Computed values

[DFT (r2SCAN)] amorphous In-Ga-Zn oxide (In:Ga:Zn = 1:2:1), O atom (of a hydroxyl; neighbours In at 2.12 Å (which has 6 O), In at 2.31 Å (6 O); H at 0.967 Å; 0.97 Å from the defect) at interstitial H (charge +1; as a hydroxyl; nearest metals In at 2.7 Å, Ga at 2.9 Å, In at 2.9 Å, Ga at 3.2 Å and Ga at 3.3 Å) (remark: not checked against measurements; a learned potential made the glass; includes a lasting rearrangement of the glass; without the cell's charged background, about 0.2 eV higher per unit of positive charge; with the core hole its sign may differ): initial-state ΔBE(O 1s) vs. the O mean in the defect-free film = 0.24 eV, O 1s binding energy shift in the initial-state approximation, relative to the same atom without the defect = 0.61 eV
[r2SCAN+rVV10] HfO2 (Pca2₁) doped with Sn at 12.5% of the cation sublattice, cell and ions relaxed to zero stress, single Hf28Sn4O64 SQS cell: mean Born charge of tin = 4.54 e, mean Born charge of hafnium = 5.18 e, mean Born charge of oxygen = -2.55 e
[rev-vdW-DF2//r2SCAN+rVV10] amorphous SiO2 with 4.1 OH per 100 Å² of surface, reaction [C2F3O2]* + Ru(EtCp)2 → EtCp* + [C2F3O2]Ru(EtCp) (Ru(EtCp)2 = bis(ethylcyclopentadienyl)ruthenium) at a full inhibitor layer of CF3COOH (bound by CF3COOH + OH* → C2O2F3* + H2O; 3.4 per nm²), lateral cell area: 1.45 nm² (remark: not checked against measurements; one patch of a glass that a learned potential made; the slab has a lower form): adsorbed-product state energy with respect to the isolated reactants = 1.99 eV, reaction energy from the separated reactants to the separated products = 2.31 eV
[rev-vdW-DF2] surface reaction Rh(PF3)3_ads → Rh(PF3)2_ads + PF3_ads over Rh(111) (remark: this method puts whole depositions too far uphill; a bond is so stretched that an adsorbate may be little more than its pieces): reaction energy at infinite separation of the adsorbed species = -0.18 eV
[r2SCAN ΔSCF on r2SCAN+rVV10 geometries] Ru(0001), with a quarter layer of O in hcp hollows (2×2), C atom (in C6H18N3Si; bonded to 3 H and N; one of 6 alike) of reacted SiH(NMe2)3 (split into C6H18N3Si (on O) and H (on Ru)), coverage 0.99 per nm² (remark: its lab check passed, but had no case like this; other products may be lower; the hole is probably overscreened in this small cell): C 1s core-level binding energy relative to E_F (calibrated against one experimental peak) = 286.17 eV
[DFT (r2SCAN)] monoclinic hafnium dioxide, B_i: distance between B and its nearest neighbor O in the -1 charge state = 1.41 Å
[ωB97X-D3(BJ)] the gas-phase protolysis Ir(EtCp)(cod) + HI → Ir(cod)I + EtCpH, EtCpH: 1-ethylcyclopentadiene, cod: 1,5-cyclooctadiene: change in entropy from reactants to products at 298 K and 1 bar = 57.9 J/(mol K), reaction zero-point energy change ΔE_ZPE = 9.5 kJ/mol
[optB88-vdW on rev-vdW-DF2 geometries] bare (0001)-oriented α-Al2O3 substrate, ordered monolayer of the carboxylic acid C9H18O2 (R-COOH → RCOO* + H*, R = octyl, H* on a surface anion) (remark: not checked against measurements; a small difference, which magnifies errors): reaction energy per additional molecule as coverage goes from 2.56 to 3.41 nm⁻² (negative if favourable) = -3.6 eV, reaction energy per additional molecule as coverage goes from 3.41 to 5.11 nm⁻² (negative if favourable) = -2.9 eV
[hybrid DFT (HSE06)] O vacancy in a stack of orthorhombic Hf0.5Zr0.5O2 sandwiched between TiN(111) electrodes with an O excess of 5.6 nm⁻², N = 6.3×10¹³ cm⁻², 1.5 Å from the electrode's outermost plane at interface 1, site with 2 Hf and 3 Ti bonds (remark: one site in one model; the defect moves or rebonds away from this site; run without spin; not checked against measurements): formation energy at the Fermi energy of the electrode, using the O2 molecule as the chemical potential reference = 4.90 eV, O scavenging energy, site to electrode interstitial (negative if favorable) = 5.99 eV, ΔE_scav for O from this site into a N vacancy already present in the electrode (< 0 favourable) = 0.46 eV, relocation energy of oxygen from this site to the nearest interface (negative if favorable) = 0.51 eV
[DFT (r2SCAN)] a-InGaZnO4 (low density, 4.75 g/cc), In atom (bonded to 5 O and 1 H; to 5 O without the defect; 2.04 Å from the defect) at an O vacancy holding one H (charge -1; as H on metal; the missing O was bonded to 2 In and 1 Ga; nearest metals Ga at 1.9 Å, In at 2.0 Å, In at 2.2 Å, Zn at 3.3 Å and Zn at 3.4 Å) (remark: not checked against measurements; a learned potential made the glass; the structure isn't a minimum in HSE06; metals trap two of the electrons, and in HSE06 such forms are almost never as stable as charge +1; without the cell's charged background, about 0.2 eV higher per unit of positive charge; with the core hole its sign may differ): initial-state ΔBE(In 1s) vs. the In mean in the defect-free film = -0.25 eV, In 1s binding energy shift in the initial-state approximation, relative to the same atom without the defect = -0.27 eV
[DD-RSH-CAM] monoclinic ScAl7N8 (Cm, No. 8), W_i, atomically ordered alloy (remark: a lower state may be missing; spin-orbit coupling matters here, and is left out; less sure for a partly filled d or f shell; an unsure finite-size correction; this method missed its lab check): trap level E_t − E_v (5+/6+) = 1.05 eV, trap depth E_c − E_t (5+/6+) = 4.96 eV
[harmonic transition-state theory on RPBE//rev-vdW-DF2] surface reaction CH2CH_ads → CH2_ads + CH_ads over Ir(111): log10 k_f(200 °C) in s⁻¹ = 1.5, log10 k_f(300 °C) in s⁻¹ = 3.6, log10 k_f(400 °C) in s⁻¹ = 5.1, log10 of the reverse rate constant in s⁻¹ at 300 °C, per site at unit coverages = 1.1